DFT results

- GaTi6BSb in P-6, H_i^0, cell size N_atoms = 27: DFT (PBE) electronic density of states near the Fermi level (within about 0.4 eV) 0.711 states/eV per atom
- TaS2, V_Ta^0 in a sheet, cell size N_atoms = 36: rev-vdW-DF2 electronic density of states near the Fermi level (within about 0.4 eV) 0.382 states/eV per atom
- SnCuAg(001) in I4/mmm, 19.2 Å thick: DFT (LDA) WF 4.7 eV
- pyrite-type ZnSe2 in Pa-3, neutral Se-on-Zn antisite, 24-atom cell, Zn-rich: DFT (PBEsol) defect formation enthalpy ΔHf 3.5 eV